Ag at the (10-11)[1-210] symmetric tilt grain boundary in hcp Ru, substituting on the most compressed Ru site, one solute atom per 0.66 nm² by r²SCAN (remark: this method missed its lab check) => energy of the segregated solute minus that of the solute on a substitutional site in bulk Ru -0.17 eV